Computed values

α-Al2O3 in R-3c, No. 167, N–Mg defect pair (N_O–Mg_Al), charge +1, spin 1/2, about C1 symmetry, nucleus: O with 4 Al at 1.83 to 2.00 Å, 2.44 Å from the atom with the most spin | DD-PBE0 on HSE06 geometries | Fermi contact hyperfine coupling a_iso of ¹⁷O: -7.45 MHz | anisotropic part b of the ¹⁷O hyperfine interaction (A∥ = a_iso + 2b): -7.22 MHz | ¹⁷O NQCC: 2.80 MHz | atomic spin population (Voronoi partitioning): 0.038 electrons